With hybrid DFT (HSE06), we obtain for Pt_Te in free-standing monolayer 2H-MoTe2 (remark: such sites, shapes and spins missed their lab check) a distance from the Pt atom to its nearest neighbour, Mo (charge -1) of 2.59 Å, a Bader charge of the Pt atom (charge -1) of -0.65 e, a distance from the Pt atom to its nearest neighbour, Mo (charge -2) of 2.55 Å and a Bader charge of the Pt atom (charge -2) of -0.68 e.